{"compound": "Ru2NbAl", "space_group": "Fm-3m", "system": "r2SCAN structure", "method": "r²SCAN + Boltzmann transport with a constant mean free path", "remark": "not checked against measurements; its Fermi surface is small, so slight doping could change this greatly; it has a gap, or nearly one, in some functional, so may be no metal", "transverse orbital magnetoresistance Δρ/ρ at Bλ = 100 T nm (averaged over three axes) [%]": 6.3, "transverse orbital magnetoresistance Δρ/ρ at Bλ = 1000 T nm (averaged over three axes) [%]": 250, "orbital contribution to the longitudinal magnetoresistance at Bλ = 100 T nm, averaged over x, y and z [%]": 0.98, "orbital contribution to the longitudinal magnetoresistance at Bλ = 1000 T nm, averaged over x, y and z [%]": 5.8}
{"compound": "gas-phase reaction Ru(tmm)(CO)2 + Si(NH2)(OSiH3)3 → RuH(NHSi(OSiH3)3)(tmm)(CO)2", "system": "second reactant: a molecular model of an amino group on oxide; surface modeled: silicon oxynitride; tmm: trimethylenemethane", "method": "r²SCAN-D4//ωB97X-D3(BJ)", "remark": "not checked against measurements", "ΔH‡ (298 K, triplet path, vs. separated reactants) [kJ mol⁻¹]": 170.0}
{"compound": "fcc Ir", "system": "P_{Ir}", "method": "PBEsol", "remark": "this method missed its lab check", "change in defect formation energy at -1.5% volumetric strain under hydrostatic deformation [meV]": -30, "change in defect formation energy at +1.5% volumetric strain under hydrostatic deformation [meV]": 10, "formation energy shift under -2% in-plane biaxial strain on (111), energetically preferred orientation [meV]": -186, "formation energy shift under +2% in-plane biaxial strain on (111), energetically preferred orientation [meV]": -105, "E_form(ε = -1%) − E_form(ε = 0), uniaxial σ ∥ [100], lowest-energy orientation [meV]": -28, "E_form(ε = +1%) − E_form(ε = 0), uniaxial σ ∥ [100], lowest-energy orientation [meV]": -30}
{"compound": "pair of neutral Ti and Fe atoms in vacuum", "system": "head-on impact, CM-frame energies, lowest electronic state obtained", "method": "scalar-relativistic MP2", "remark": "not checked against measurements", "r_min at 100 eV [angstrom]": 0.868, "r_min at 300 eV [angstrom]": 0.686, "r_min at 1000 eV [angstrom]": 0.507, "r_min at 3000 eV [angstrom]": 0.341}
{"compound": "α-cristobalite SiO2(101) with 4.9 single silanols per nm²", "system": "reaction O-SiHCl2* + H2O → O-SiHCl(OH)* + HCl (co-reactant's ligand exchange; following O-H* + SiHCl3 → O-SiHCl2* + HCl; the grafted Si is bonded to one O of the surface), 1.63 nm² cell", "method": "RPBE//r²SCAN+rVV10", "remark": "not checked against measurements", "E_ads before reaction (negative = bound) [eV]": -0.36, "E(separated products) − E(separated reactants) [eV]": -0.21, "reaction energy from separated reactants to adsorbed products, before desorption [eV]": -0.24, "energy cost of desorbing the gaseous product from the surface [eV]": 0.03}
{"compound": "one Pt adatom on free-standing monolayer 1H-MoS2 with a 21.8° pentagon/heptagon tilt grain boundary (S-S bonded)", "system": "at the energy maximum along the penetration reaction coordinate", "method": "r²SCAN+rVV10", "sheet distortion energy (E_dist) [eV]": 1.96}
{"compound": "periclase (MgO)", "system": "Hf_{Mg}, ground-state configuration in each charge state", "method": "HSE06", "remark": "not checked against measurements", "transition level ε(+1/0) measured from the VBM [eV]": 6.36, "pressure dependence of the (+1/0) level above EV, d(ET − EV)/dP [meV/GPa]": 7, "d[EC − ε(+1/0)]/dP [meV/GPa]": 58}
{"compound": "amorphous InGaZnO4", "system": "24 In atoms, defect-free, quenched sample 6", "method": "r2SCAN", "remark": "such values missed their lab check, which had only other elements; a learned potential made the glass", "mean abs(C_Q) of In-115 over all sites [MHz]": 191, "mean indium-115 quadrupolar coupling magnitude C_Q for the 7 atoms with 5 oxygen nearest neighbours [MHz]": 212, "mean indium-115 quadrupolar coupling magnitude C_Q for the 16 atoms with 6 oxygen nearest neighbours [MHz]": 176}
{"compound": "monoclinic HfO2", "system": "Pd_{Hf}", "method": "HSE06", "d_min(Pd–O), q = 0 [angstrom]": 1.93, "distance of the Pd atom from the lattice site, charge 0 [angstrom]": 0.29, "d_min(Pd–O), q = -1 [angstrom]": 1.96, "distance of the Pd atom from the lattice site, charge -1 [angstrom]": 0.29, "d_min(Pd–O), q = -2 [angstrom]": 1.95, "distance of the Pd atom from the lattice site, charge -2 [angstrom]": 0.79}
{"compound": "CoSi2", "space_group": "Fm-3m", "system": "fluorite-type structure, in uniaxial strain normal to (100), lateral lattice held", "method": "r2SCAN", "remark": "run without spin, though a magnetic state lies lower at the highest stress", "true stress at 1.2% elongation [GPa]": 3.04, "true stress at 3% elongation [GPa]": 7.15, "true stress at 6% elongation [GPa]": 13.0, "true stress at 9% elongation [GPa]": 17.7, "true stress at 12% elongation [GPa]": 21.5, "true stress at 15% elongation [GPa]": 24.5}
{"compound": "sapphire (Al2O3)", "system": "N_{O}-Cl_{O} complex, net charge 0 e", "method": "r2SCAN", "remark": "such values missed their lab check", "O 1s EB(defective) − EB(pristine) in the initial-state picture for an atom 2.3 Å from the defect centre [eV]": -0.28, "initial-state ΔEB(O 1s), defective minus perfect crystal, for a single atom 2.4 Å from the defect centre (lower signed value of 2 site types there) [eV]": -0.16, "initial-state ΔEB(O 1s) w.r.t. perfect crystal (one atom at r = 2.4 Å from defect center, higher-valued of 2 site types at this r) [eV]": 0.00, "initial-state ΔEB(O 1s), defective minus perfect crystal, for a single atom 3.0 Å from the defect centre (lower signed value of 2 site types there) [eV]": -0.02, "initial-state ΔEB(O 1s) w.r.t. perfect crystal (one atom at r = 3.0 Å from defect center, higher-valued of 2 site types at this r) [eV]": 0.07, "O 1s EB(defective) − EB(pristine) in the initial-state picture for an atom 3.2 Å from the defect centre [eV]": -0.10}
{"compound": "pair of neutral B and Al atoms in vacuum", "system": "head-on impact, CM-frame energies, lowest electronic state obtained", "method": "scalar-relativistic Hartree-Fock", "remark": "not checked against measurements", "r_min at 1 eV [angstrom]": 1.569, "r_min at 3 eV [angstrom]": 1.460, "r_min at 10 eV [angstrom]": 1.253, "r_min at 30 eV [angstrom]": 0.953, "r_min at 100 eV [angstrom]": 0.643, "r_min at 300 eV [angstrom]": 0.441}
{"compound": "gaseous MnCp(C2H4)(CO)2", "method": "PBE0-D3(BJ)", "minimum Mn-C distance from the central atom to a ligand [angstrom]": 1.763, "longest Mn–C distance from central atom to ligand [angstrom]": 2.160, "IAO charge on the central Mn [e]": 0.65, "atoms-in-molecules (AIM) charge of the central Mn atom [e]": 0.95}
{"compound": "Te⁻ formation from gaseous Te(SiH3) by electron attachment with loss of neutral SiH3", "method": "ωB97M-V//ωB97X-D3(BJ)", "remark": "not checked against measurements", "thermochemical threshold at 0 K [eV]": 0.78}
{"compound": "gas-phase reaction W(vinyl)F5 → WF5 + vinyl", "method": "PBE0-D3(BJ)", "initial-state W-C bond length for the ligand that is lost [angstrom]": 2.091, "total Wiberg-Mayer bond index to the leaving ligand": 0.89, "relaxed force constant of the breaking bond [N/m]": 253, "Bader charge of the leaving ligand in the reactant [e]": -0.24, "electronic bond dissociation energy without fragment relaxation [kJ mol⁻¹]": 333}
{"compound": "NH2NH adsorbed on Rh(111) precovered with 4.0 Cl per nm²", "system": "1.01 nm² cell", "method": "rev-vdW-DF2", "nearest-neighbour N_ads–Rh_surf distance [angstrom]": 2.07, "d(N–H) in the adsorbate [angstrom]": 1.03, "N-N bond length of the adsorbed species [angstrom]": 1.44}
{"compound": "N-for-O substitution in amorphous In-Zn oxide with 2 In to every 1 Zn", "system": "net defect charge -1, nitrogen as nitride, bound to zinc at 2.02 Å and to three indium atoms at 2.11, 2.12 and 2.16 Å", "method": "r2SCAN", "remark": "a learned potential made the glass; in a larger cell the conduction band may take its electrons", "highest local vibrational mode frequency of the defect (harmonic, frozen host) [cm^-1]": 640, "Bader charge on that N atom [e]": -1.50}
{"compound": "gas-phase ion-pair formation e⁻ + BH3(py) → BH2(py)⁺ + H⁻ + e⁻", "system": "py: pyridine", "method": "PBE0-D3(BJ)//ωB97X-D3(BJ)", "remark": "not checked against measurements", "thermochemical threshold at 0 K [eV]": 8.41}
{"compound": "proton bound to O at the 180° domain wall on (100) in tetragonal BaTiO3", "system": "pseudomorphic to SrTiO3, q = +1, defect coordinates (0.5, 0, 0.5) referred to the non-polar parent structure, defect coverage of one per 65 Å² of wall, planar wall displacement", "method": "r²SCAN on r²SCAN+rVV10 geometries", "remark": "not checked against measurements; the path didn't fully converge; uncorrected for its images' field, which can attract the wall", "activation energy of the single wall step that crosses the defect, taken in the easier direction [eV]": 0.397, "ΔE‡ of the domain-wall step through the defect, harder direction [eV]": 0.397, "overall energy barrier for the domain wall to pass the defect, easier direction [eV]": 0.397, "overall activation energy for the domain wall to cross the defect, harder direction [eV]": 0.397}
{"compound": "SiBr_ads → Br_ads + Si_ads on tetragonal-phase WSi2(112), Si-terminated", "method": "r²SCAN+rVV10//rev-vdW-DF2", "remark": "not checked against measurements", "reaction energy relative to isolated adsorbed species, without coadsorbate interactions [eV]": -0.54}
{"compound": "reaction [SiO(H2SiO4)(OH)2]²⁻ + H4SiO4 ⇌ [SiO(H2SiO4)(H3SiO4)(OH)]²⁻ + H2O in aqueous solution", "system": "ligand, in any protonation state: silicate", "method": "LC-ωPBE-D3(BJ)/SMD//B3LYP-D4 with no outer waters", "remark": "not checked against measurements, and ωB97M-V/SMD's mean absolute error on binding constants is 8.1 log units", "logarithmic equilibrium constant log K at 25 °C": 7.6}
{"compound": "Al(Me-amd)(CH3)2 adsorbed on Al-terminated RuAl(100)", "system": "Me-amd: N,N'-dimethylacetamidinate", "method": "rev-vdW-DF2", "remark": "this method missed its lab check on binding energies", "ΔG_ads (harmonic approximation, 200 °C, 10 Pa) [eV]": -0.06, "ΔG_ads (harmonic approximation, 300 °C, 10 Pa) [eV]": 0.32, "ΔG_ads (harmonic approximation, 400 °C, 10 Pa) [eV]": 0.70}
{"compound": "gaseous Co(iPr-fmd)2", "system": "iPr-fmd: N,N'-diisopropylformamidinato", "method": "ωB97M(2)//PBE0-D3(BJ)", "energy of the doublet relative to the quartet [kJ/mol]": -0.8}
{"compound": "tetragonal BaTiO3(001) film (space group P4mm) between two short-circuited SrO-terminated SrRuO3(001) electrodes", "system": "17 cation layers, TiO2-terminated, -3% biaxial strain, cubic perovskite SrRuO3 strained to match the film, abrupt interfaces, single domain", "method": "spin-polarized r²SCAN+rVV10 on geometries relaxed without spin", "remark": "the same calculation in r2SCAN+rVV10 missed its lab check; sensitive to spin; carriers spilled into the film in r2SCAN+rVV10, so barriers and fields reflect a pinned band edge, not the interface; includes any change in the interface's bonding", "change in electron Schottky barrier height on polarization reversal (P away from minus toward the electrode) [eV]": 1.23}